First-principles data

| Formula | Symmetry | System | Theory | Remark | Density of states within about 0.4 eV of the Fermi level [states/eV per atom] |
|---|---|---|---|---|---|
| triclinic La$_{6}$SnP$_{2}$Se$_{3}$ | No. 2 | neutral Se self-interstitial (Se$_{i}$), 36-atom cell | DFT (PBEsol) | doubtful: this method may have relaxed the cell to another structure than the given one | 0.415 |
| monoclinic Sc$_{6}$Te$_{3}$S$_{2}$ | No. 5 | - | HSE06 hybrid DFT | - | 0.443 |
| Ti5In2N3 | R-3m | Pb substituting for In, 1 in 8 | DFT-LDA | - | 0.543 |
| monoclinic rhodium platinum telluride Rh$_{3}$PtTe$_{8}$ | No. 12 | - | rev-vdW-DF2 | - | 0.457 |